Compound; Space group; Method; Remark; Formation energy referenced to the P4/nmm phases of TaMoN and TaWN [meV per atom]
WMoTa₂N₂; P4mm; r²SCAN-L; doubtful: it includes the strain energy of another functional's geometry; -1.403